DFT results

| Crystal | Space group | Functional | Density of electronic states g(E) within roughly 0.2 eV on either side of the Fermi level [states/eV per atom] | avg. Fermi velocity v$_{F}$ [10⁵ m/s] |
|---|---|---|---|---|
| Ni$_{2}$CuSn | F$\bar{4}$3m | DFT (LDA) | 0.530 | 6.371 |